kinetic Monte Carlo on PET-MAD (a learned potential) run on O_ads on Ru(0001) covered with one monolayer of Pd and then dosed with 100 L of O2 at 300 K finished: oxygen coverage = 0.52 ML
kinetic Monte Carlo on the mean of r2SCAN and BEEF-vdW run on O_ads on Ru(0001) covered with one monolayer of Pt and then dosed with 3 L of O2 at 350 K finished: oxygen coverage = 0.00 ML
kinetic Monte Carlo on the mean of r2SCAN and BEEF-vdW run on oxygen on V(110), after 1000 L of O2 at 250 K (remark: a bulk oxide is more stable) finished: oxygen coverage = 1 ML
kinetic Monte Carlo on the mean of r2SCAN and BEEF-vdW run on oxygen adlayer formed by exposing Pt(111) to 100 langmuirs of O2 at 300 K (remark: a saddle wasn't confirmed) finished: oxygen coverage = 0.016 ML
kinetic Monte Carlo on BEEF-vdW (Quantum ESPRESSO) run on oxygen adlayer formed by exposing Mo(110) to 1000 langmuirs of O2 at 300 K finished: oxygen coverage = 1 ML
kinetic Monte Carlo on PET-MAD (a learned potential) run on O_ads on Ir(111) covered with one monolayer of Pt and then dosed with 300 L of O2 at 250 K finished: oxygen coverage = 0.51 ML
kinetic Monte Carlo on PET-MAD (a learned potential) run on oxygen on a monolayer of Pd on Au(111), after 1 L of O2 at 400 K finished: oxygen coverage = 0.31 ML